{"formula": "rhombohedral HfZrCN", "sg": "No. 160", "xc": "r2SCAN", "bare Drude plasma energy [eV]": 6.68, "minimum principal-axis bare plasma energy ħω_p,min [eV]": 6.45, "lowest volume plasmon energy Ep [eV]": 17.00, "plasmonic figure of merit −ε′/ε″ at 633 nm": 0.67, "percentage of solar radiation absorbed by an opaque slab [%]": 40, "T_vis of a 10 nm film [%]": 70}